A silver substitutional on mercury (site 4 of 7) in Hg7CdS4Se4 [Pm] (substitution level 1/14) was studied in HSE, where its calculated widest gap near the Fermi level equals 0.205 eV and its calculated gap between filled and empty levels equals 0.000 eV.